First-principles data

RPBE//rev-vdW-DF2 predicts that the surface reaction SiCl2OC(CH3)(CHC(CH3)(O))(ads) → SiClOC(CH3)(CHC(CH3)(O))(ads) + Cl(ads) on MnP-type RhSi(011) with Si termination (lattice parameters b < a < c) has an E_a from the adsorbed reactant of 0.02 eV.

r2SCAN+rVV10//rev-vdW-DF2 predicts that the reaction CNH* → NH* + C* on Si-terminated NbSi2(10-12) (remark: the same calculation in rev-vdW-DF2 missed its lab check) has an E_a from the adsorbed reactant of 1.44 eV.

r2SCAN+rVV10//rev-vdW-DF2 gives the reaction W(OH)F4* → WOF4* + H* on Si-terminated tetragonal WSi2(112) (remark: the same calculation in rev-vdW-DF2 missed its lab check) an E_a from the adsorbed reactant of 1.72 eV.

r2SCAN+rVV10//rev-vdW-DF2 gives the reaction cyclo[C(CCH)CCHCHCHCH]* → cyclo[C(C)CCHCHCHCH]* + CH* on Mo(110) precovered with 10.7 O per nm² (slab area 1.12 × 10⁻¹⁴ cm² per cell) (remark: the same calculation in rev-vdW-DF2 missed its lab check on clean surfaces' barriers; the layer rearranges into a higher form than its reference, and a lower one may exist; the layer has a lower arrangement that the search missed; the barrier may be too high, as the path starts above the reactants' lowest state) an E_a from the adsorbed reactant of 1.46 eV.

r2SCAN+rVV10//rev-vdW-DF2 gives the reaction cyclo[C(CH2CH3)(SiH2)CHCHCHCH]* → (EtCp)* + SiH2* on Si-terminated IrSi(011) (axes b < a < c) (remark: the same calculation in rev-vdW-DF2 missed its lab check) an E_a from the adsorbed reactant of 1.10 eV.

rev-vdW-DF2 predicts that loss of one H atom from adsorbed Si2H6 to the surface, forming SiH3SiH2* and H*, on Si-terminated NiSi2(111) (remark: this method missed its lab check) has an E_a from the adsorbed reactant of 0.55 eV and an E_a,app (from the gas-phase reactant) of 0.19 eV.

optB88-vdW//rev-vdW-DF2 gives the decomposition of surface-bound C2H4 to 2 surface-bound CH2 fragments on the Ru(10-11) facet (remark: the same calculation in rev-vdW-DF2 missed its lab check) an E_a from the adsorbed reactant of 0.84 eV and an E_a,app (from the gas-phase reactant) of -0.67 eV.

RPBE//rev-vdW-DF2 gives the reaction cyclo[C(CH2CH3)CH2CH2CH2CH2]* → cyclo[C(CH2CH3)CH2CH2CH2CH]* + H* on Si-terminated CoSi2(111) an E_a from the adsorbed reactant of 1.06 eV.

rev-vdW-DF2 gives Al–amidinate bond cleavage in Al(CH3CH(CH2)CH3)(Me-amd)* yielding Al(CH3CH(CH2)CH3)* + Me-amd* on RhAl(110) with Al/Rh termination (Me-amd: N,N'-dimethylacetamidinate) (remark: this method missed its lab check; DFT didn't follow the whole path) an E_a from the adsorbed reactant of 0.51 eV.

r2SCAN+rVV10//rev-vdW-DF2 gives loss of one F atom from adsorbed RuF4 to the surface, forming RuF3* and F*, on Al-terminated RuAl(100) (remark: the same calculation in rev-vdW-DF2 missed its lab check; further bonds break past the saddle) an E_a from the adsorbed reactant of 0.75 eV.

r2SCAN+rVV10//rev-vdW-DF2 gives the reaction C2H6* → C2H5* + H* on Si-terminated tetragonal MoSi2(112) (remark: the same calculation in rev-vdW-DF2 missed its lab check) an E_a from the adsorbed reactant of 1.36 eV and an E_a,app (from the gas-phase reactant) of 1.12 eV.

rev-vdW-DF2 gives acetylacetonate ligand transfer to the Al/Sc-terminated Al3Sc(111) surface (Al(C2H5)2(acac)* → Al(C2H5)2* + acac*) (acac: acetylacetonate) (remark: this method missed its lab check; DFT didn't follow the whole path) an E_a from the adsorbed reactant of 0.49 eV and an E_a,app (from the gas-phase reactant) of -0.99 eV.